compound & space group & case & method & remark & E_form [eV/atom] & experimental value \\
\hline
Ag1 Te2 Y1 & P-42_1m, no. 113 & - & LDA & - & -0.94 & - \\
ordered In0.25Ga0.75Te & P3m1, no. 156 & - & LDA & doubtful: it includes the strain energy of another functional's geometry & -0.29 & - \\
Li2NbBiO6 & R3 & R3 order with 54% unlike pairs & PBEsol & - & -1.88 & - \\
N1 Ti1 & - & - & r2SCAN & - & -1.95 & formation enthalpy -336.6 kJ/mol (face-centred cubic, 298 K) \\
Ga2PAs & R3m & R3m order with 38% unlike pairs & PBE & - & -0.35 & - \\
As2 Be1 Si1 & R3m, no. 160 & - & LDA & - & -0.13 & - \\
Cu1 P1 Rh1 & P-62m, no. 189 & - & SevenNet-l3i5 (machine-learned potential) & - & -0.29 & - \\
Bi1 Cl6 K3 & Fm-3m, no. 225 & - & PBEsol & - & -1.55 & - \\